Calculated properties

crystal, symmetry, system, functional, remark, result
(010) monoclinic Cu1 La1 S1 Te1 surface, P21/c, "top layer S, then Cu, from the bulk band edges", HSE06, -, CBM depth below vacuum 4.46 eV
Cu2ZnSnSeS3, P1, "(11-1) surface, ending in Cu over SnS2", r2SCAN, -, work function φ 5.41 eV
Y0.75In0.25TaO4, P2/c, randomly mixed alloy, r2SCAN, -, average Y–O nearest-neighbor distance 2.29 Å; average In–O nearest-neighbor distance 2.20 Å
(001) monoclinic O3 Si1 Sn1 surface, P2/c, "top layer a half-occupied layer of O, then O, O and Sn2O", r2SCAN, -, outward relaxation of surface O atoms relative to the slab center 0.06 Å
M'-YTaO4, P2/c, "Y vacancy, in the growth that favours it most", r²SCAN with HSE06 band edges, -, "E_f(q = +3, EF = E_VBM) 3.44 eV; E_f(q = +2, EF = E_VBM) 4.03 eV; E_f(q = +1, EF = E_VBM) 5.07 eV; E_f(q = -1, EF = E_VBM) 7.56 eV; E_f(q = -2, EF = E_VBM) 8.91 eV; E_f(q = -3, EF = E_VBM) 10.56 eV"
orthorhombic Ba2ScInS5 (barium scandium indium sulfide), Cmc21, "(100)-oriented surface, top layer Ba2ScInS5, then Ba2ScInS5", r²SCAN+rVV10, -, surface energy σ 0.86 J/m²
rhombohedral InAlSb2 (indium aluminum antimonide), R3m, "Mg at the Al position, under the most favorable growth conditions for the defect", r²SCAN+rVV10 with HSE06 band edges, -, formation energy for EF in the middle of the band gap -0.04 eV
tetragonal Tm-Mn compound TmMn12, I-4m2, dilute Al impurity, r2SCAN, it replaces Mn, dissolution enthalpy under solute-saturated conditions 0.15 eV; volume change -1.4 Å³ per solute atom
monoclinic Ag1 Bi2 Cl1 Se3, P21/m, Se interstitial, r²SCAN+rVV10 with HSE06 band edges, further charges may be stable, zero-phonon line energy E_ZPL for capture of a hole by the defect with charge +1 0.69 eV; structural relaxation energy after a defect of charge +1 captures a hole 0.38 eV
La2Sn0.7Zr1.3O7, Fd-3m, randomly mixed alloy, r2SCAN, -, E_form -3.45 eV atom⁻¹
(010) wolframite-type FeNbO4 surface, -, "top layer 2 O, then Fe", r²SCAN+U, -, outward relaxation of surface O atoms relative to the slab center 0.00 Å
orthorhombic CuInTiS4 (copper indium titanium sulfide), Imma, "(001)-oriented surface, top layer 2 S, then 2 In and, on the other side, top layer Cu, then Ti2S4", r2SCAN, -, mean specific surface energy 0.53 J/m²; mean direction-averaged surface stress (tensile positive) 0.6 N/m
Nb3Si0.5Ga1.5, P4/mbm, randomly mixed alloy, r2SCAN, -, average Nb–Si nearest-neighbor distance 2.66 Å; average Nb–Ga nearest-neighbor distance 2.70 Å; mean nearest-neighbour Si–Si distance 2.44 Å; average Si–Ga nearest-neighbor distance 2.44 Å; mean nearest-neighbour Ga–Ga distance 2.45 Å
(102) tetragonal Al2 Be1 N4 Si1 surface, I-42m, "top layer Al2 Be1 N4 Si1, then Al2 Be1 N4 Si1, from the bulk band edges", HSE06, -, CBM depth below vacuum 2.48 eV
(010) orthorhombic V-Rh-Zn compound VRh2Zn surface, Pmmm, "top layer 2 Rh, then Zn", r2SCAN, -, work function φ 4.21 eV
rhombohedral As4 Hg1 In4 Se1, R3m, -, r²SCAN+rVV10 with HSE06 band edges, -, Fermi-level limit for hole doping measured upward from the top of the valence band 0.70 eV; n-type pinning energy below the conduction band minimum -0.66 eV